Calculated properties

ScAl5N6 [P-4m2] was studied in DFT-PBEsol (remark: doubtful), where its reciprocal of the direction-averaged inverse hole effective mass equals 1.235 m0.